DFT results

pyrite-type GeN₂ [Pa3̄] (+1.5% biaxial strain in the (001) plane, other dimensions held) was studied in r2SCAN meta-GGA (remark: without LO-TO splitting), where its highest zone-center phonon equals 956 cm-1.